First-principles data

When the (100) surface of GeTiO4 (space group P-421m, No. 113) (4.6 Å thick film) is calculated with r2SCAN, the average nearest-neighbor distance is 1.814 Å, the distance between the top and bottom atomic planes of the slab is 4.093 Å and the minimum distance between any two atoms is 1.803 Å.
When the (001) surface of Al2Si2O7 (space group C2/c, No. 15) (4.4 Å thick film) is calculated with GLLB-SC, the calculated minimum vertical band gap is 8.176 eV.